Calculations on Sb2Si3S6 [P-1] with an optimally tuned hybrid with spin-orbit coupling yield a computed bandgap energy of 1.90 eV.